First-principles data

r2SCAN run on IrPtZn5 (P4/mmm) finished: absorption of a small sphere in water (400 to 700 nm) = 20 μm²/μm³, absorption of a small sphere in water (700 to 1350 nm) = 4.1 μm²/μm³
r2SCAN+rVV10 run on CaHfSb2 (R3m) finished: absorption of a small sphere in water (400 to 700 nm) = 15 μm²/μm³, absorption of a small sphere in water (700 to 1350 nm) = 6.1 μm²/μm³
r2SCAN run on TaNbBeB (Amm2) finished: absorption of a small sphere in water (400 to 700 nm) = 13 μm²/μm³, absorption of a small sphere in water (700 to 1350 nm) = 6.0 μm²/μm³
r2SCAN run on Ca2ScAu4Ga3 (P-4m2) finished: absorption of a small sphere in water (400 to 700 nm) = 23 μm²/μm³, absorption of a small sphere in water (700 to 1350 nm) = 5.6 μm²/μm³
r2SCAN run on SrZrTaIr2 (I-4m2) finished: absorption of a small sphere in water (400 to 700 nm) = 14 μm²/μm³, absorption of a small sphere in water (700 to 1350 nm) = 8.0 μm²/μm³
r2SCAN run on Y2RhIrZn (Imm2) finished: absorption of a small sphere in water (400 to 700 nm) = 15 μm²/μm³, absorption of a small sphere in water (700 to 1350 nm) = 6.2 μm²/μm³
r2SCAN run on IrCuAl2 (Cmme) finished: absorption of a small sphere in water (400 to 700 nm) = 8.9 μm²/μm³, absorption of a small sphere in water (700 to 1350 nm) = 1.6 μm²/μm³
r2SCAN run on LaAu3Zn4 (P4/mmm) finished: absorption of a small sphere in water (400 to 700 nm) = 21 μm²/μm³, absorption of a small sphere in water (700 to 1350 nm) = 2.8 μm²/μm³
r2SCAN run on Ba2Pd6SnP (R-3m) finished: absorption of a small sphere in water (400 to 700 nm) = 20 μm²/μm³, absorption of a small sphere in water (700 to 1350 nm) = 7.1 μm²/μm³
r2SCAN run on La2CuZn3 (Pmm2) finished: absorption of a small sphere in water (400 to 700 nm) = 28 μm²/μm³, absorption of a small sphere in water (700 to 1350 nm) = 4.3 μm²/μm³
r2SCAN+rVV10 run on La3N2 (P-3m1) finished: absorption of a small sphere in water (400 to 700 nm) = 21 μm²/μm³, absorption of a small sphere in water (700 to 1350 nm) = 13 μm²/μm³
r2SCAN run on CaNi2Sb2 (C2/m) finished: absorption of a small sphere in water (400 to 700 nm) = 20 μm²/μm³, absorption of a small sphere in water (700 to 1350 nm) = 7.4 μm²/μm³